Simulation summary

LiTl2Cl3 (space group #63) by r2SCAN+rVV10 → net magnetization 0.00 μ_B/atom
ScTiRh2Ge2 (space group #62) by r2SCAN → formation energy per atom -0.91 eV atom⁻¹
ReF5 (space group I4/m) by r2SCAN+rVV10 → volume 12.9 Å³/atom
MnCoPtAl (space group #216), double counting: fixed, kelvin: 1200 by PBEsol+DMFT at 1200 K with a fixed double counting, paramagnetic → Eg (DMFT, paramagnetic) 0.0 eV, largest long-lived local moment along one axis in paramagnetic DMFT 3.6 Bohr magnetons, maximum DMFT instantaneous local moment √⟨m_z²⟩ 3.74 Bohr magnetons
LiMgFeF6 (space group #113) by r2SCAN+U → net magnetization 0.00 μ_B/atom
KPrTe2 (space group #166) by r2SCAN → ρ 4.72 g/cc, energy above the convex hull of competing phases -138 meV/atom
URu2Rh (space group #123) by r2SCAN → net magnetization 0.00 μ_B/atom
Fe3CoAs2 (space group #99) by r2SCAN → calculated electronic band gap 0.00 eV